AM05 gives the (11-20) surface of CaAuP [P63/mmc] (6.3 Å film) a CBM depth below vacuum of 3.78 eV. DFT-PBEsol predicts that a (101)-oriented Rb2TeBr4I2 surface [I4/m] (slab thickness = 12.7 Å) has a CBM depth below vacuum of 4.10 eV. PBEsol+D3(BJ) predicts that a (100)-oriented ordered Cd0.6Hg0.4Se0.2Te0.8 surface [Imm2] (slab thickness = 4.6 Å) has a CBM depth below vacuum of 3.51 eV. hybrid DFT (HSE06) predicts that the (010) surface of Ca6SeTe5 [C2/m] (19.8 Å film) has a CBM depth below vacuum of 2.74 eV.